Computed values

Calculations on C on the P site in Zn2Li2PAs in R3m, No. 160 (in-plane biaxial strain of +1.2%, (0001) orientation (pseudocubic {111}), 1-in-4 substitution) with SevenNet-l3i5 (machine-learned potential) yield a substitutional energy of 3.25 eV. Calculations on Fe on the Ni site (9-fold site) in Al5Ni2 in P63/mmc, No. 194 (1/8 substitution) with DFT-PBEsol yield a substitutional energy of 0.19 eV. Calculations on P substituting for Te (next to 3 W) in WMoS2Te2 in P3m1 (1 in 8) with PBE+D3(BJ) yield a substitutional energy of 0.11 eV. With SevenNet-0 (machine-learned potential), we obtain for Cd on the In site in Al3InO6 in R3, No. 146 (1/4 substitution) a substitutional energy of 2.00 eV. Calculations on Al on the Pt site in NiPd2PtSi2 in P-4m2, No. 115 (1/4 substitution) with PET-OMat-S (machine-learned potential) yield a substitutional energy of 1.36 eV. With DFT-r2SCAN, we obtain for Si on the Al site (site 2 of 3) in AlGaN2 in Cm, No. 8 (1/9 substitution) a substitutional energy of 3.04 eV. With PET-OMat-S (machine-learned potential), we obtain for In on the Ge site in phenacite-type germanium(IV) nitride (1/12 substitution) a substitutional energy of 2.35 eV. With DFT-PBEsol, we obtain for Ge on the Al site (next to 8 Al, 1 Nb and 3 Ti) in Al6NbTi in C2/m, No. 12 (1/18 substitution) a substitutional energy of -0.02 eV. With PET-OMat-S (machine-learned potential), we obtain for Te substituting for Sb in In2PSb in P3m1 (under +0.5% of biaxial strain in the (0001) plane, 1 in 9) a substitutional energy of -0.53 eV. Calculations on Ge on the Si site (site 2 of 2) in Ti3TaSi4 in Pmmm, No. 47 (1/16 substitution) with PET-MAD-S 1.6 (machine-learned potential) yield a substitutional energy of 0.16 eV. With DFT-PBEsol, we obtain for Hg on the Sc site in ScTlS2 in P63/mmc, No. 194 (+1% biaxial strain in the (0001) plane, 1/8 doping) a substitutional energy of 5.69 eV. With r2SCAN+SOC, we obtain for Li on the Pb site (site 1 of 2) in SnPb4Se5 in C2/m, No. 12 (1/12 substitution) (remark: doubtful: it includes the strain energy of another functional's geometry) a substitutional energy of -0.77 eV.